Computed values

YCu2Ga2 in I4/mmm | r²SCAN | formation energy ΔE_cp relative to the most competing phases: 9 meV/atom
cubic Ni7O8 in Fm-3m, no. 225 | r2SCAN+U | formation energy ΔE_cp relative to the most competing phases: -15 meV/atom
CoGaAl2O6 in R3 | r2SCAN+U | formation energy ΔE_cp relative to the most competing phases: 29 meV/atom
V2TeO6 in C2/c | r2SCAN+rVV10 | formation energy ΔE_cp relative to the most competing phases: 48 meV/atom